Computed values

* gas-phase dissociative electron attachment e⁻ + HfCl2(OtBu) → HfCl2⁻ + OtBu: B2GP-PLYP-D3(BJ)//ωB97X-D3(BJ) (remark: not checked against measurements) thermochemical reaction threshold ΔE(0 K) 4.21 eV
* the gas-phase ion-pair formation e⁻ + IrCl(CO)3 → Ir(CO)3⁺ + Cl⁻ + e⁻: B2GP-PLYP-D3(BJ)//ωB97X-D3(BJ) (remark: not checked against measurements) thermochemical reaction threshold ΔE(0 K) 8.22 eV
* reaction CHF2CF2CH2F(g) + e⁻ → CHF2CFCH2F⁻(g, weakly bound fragment complex) + F(g), parent molecule: 1,1,2,2,3-pentafluoropropane: PBE0-D3(BJ)//ωB97X-D3(BJ) (remark: not checked against measurements) thermochemical reaction threshold ΔE(0 K) 2.40 eV
* the gas-phase dissociative electron attachment e⁻ + Ti(NEtMe)3 → Ti(NEtMe)2 + NEtMe⁻: ωB97M-V//ωB97X-D3(BJ) (remark: not checked against measurements) thermochemical reaction threshold ΔE(0 K) 2.95 eV
* gas-phase dissociative ionization e⁻ + AlH2(OSiMe3) → AlH2⁺ + OSiMe3 + 2 e⁻: CCSD(T)//ωB97X-D3(BJ) (remark: not checked against measurements) thermochemical reaction threshold ΔE(0 K) 12.99 eV
* gas-phase ion-pair formation e⁻ + SiF3(OPh) → SiF3⁻ + OPh⁺ + e⁻: B2GP-PLYP-D3(BJ)//ωB97X-D3(BJ) (remark: not checked against measurements) thermochemical reaction threshold ΔE(0 K) 10.80 eV
* gas-phase ion-pair formation e⁻ + SiH2(OtBu) → SiH(OtBu)⁺ + H⁻ + e⁻: CCSD(T)//ωB97X-D3(BJ) (remark: not checked against measurements) thermochemical reaction threshold ΔE(0 K) 9.68 eV
* the gas-phase dissociative electron attachment e⁻ + SnMe2Br → SnMeBr⁻ + CH3: CCSD(T)//ωB97X-D3(BJ) (remark: not checked against measurements) thermochemical reaction threshold ΔE(0 K) 0.06 eV
* gas-phase electron-impact dissociative ionization e + TaO2(OH) → TaO2⁺ + OH + 2e: PBE0-D3(BJ)//ωB97X-D3(BJ) (remark: not checked against measurements) thermochemical reaction threshold ΔE(0 K) 13.52 eV
* ReH2⁺ formation from gas-phase ReH3 (e⁻ + ReH3 → ReH2⁺ + H + 2e⁻): CCSD(T)//ωB97X-D3(BJ) (remark: not checked against measurements; a ground state's spin is unsure) thermochemical reaction threshold ΔE(0 K) 10.15 eV
* the gas-phase ion-pair formation e⁻ + iPr-fmd → (CH3)2CHNCHN⁻ + iPr⁺ + e⁻, parent molecule: the neutral radical of the N,N'-diisopropylformamidinato ligand: PBE0-D3(BJ)//ωB97X-D3(BJ) (remark: not checked against measurements) thermochemical reaction threshold ΔE(0 K) 8.68 eV
* gas-phase dissociative electron attachment e⁻ + AlH2(NHtBu) → AlH2⁻ + NHtBu: CCSD(T)//ωB97X-D3(BJ) (remark: not checked against measurements) thermochemical reaction threshold ΔE(0 K) 3.30 eV
* the gas-phase dissociative ionization e⁻ + NI → N⁺ + I + 2 e⁻: r2SCAN-D4//ωB97X-D3(BJ) (remark: not checked against measurements) thermochemical reaction threshold ΔE(0 K) 16.69 eV
* dissociative electron capture by gaseous O2CH to give CO2 + H⁻, parent molecule: the neutral radical of the formato ligand: PBE0-D3(BJ)//ωB97X-D3(BJ) (remark: not checked against measurements) thermochemical reaction threshold ΔE(0 K) -1.03 eV
* gas-phase ion-pair formation e⁻ + GaH2(OEt) → GaH2⁻ + OEt⁺ (rearranged) + e⁻: PBE0-D3(BJ)//ωB97X-D3(BJ) (remark: not checked against measurements) thermochemical reaction threshold ΔE(0 K) 9.07 eV
* the gas-phase dissociative ionization e⁻ + Rh(chd) → Rh + chd⁺ + 2 e⁻, chd: 1,3-cyclohexadiene: PBE0-D3(BJ)//ωB97X-D3(BJ) (remark: not checked against measurements; a ground state's spin is unsure; an atom's spin-orbit lowering may be too small) thermochemical reaction threshold ΔE(0 K) 9.76 eV